First-principles data

formula & symmetry & system & functional & remark & E$_f$ [eV] \\
\hline
trigonal ZrSiC$_2$ & P3m1, No. 156 & neutral vacant Si site (site 2 of 2), 32-atom cell, from the pure elements & LDA & doubtful: it includes the strain energy of another functional's geometry & 5.9 \\
orthorhombic GeSi$_4$C & Imm2, No. 44 & neutral vacant Si site (site 4 of 4), 30-atom cell, from the pure elements & SevenNet-l3i5 (machine-learned potential) & doubtful: it relaxed to a cell whose proportions differ from the given one's by over 8% & 1.8 \\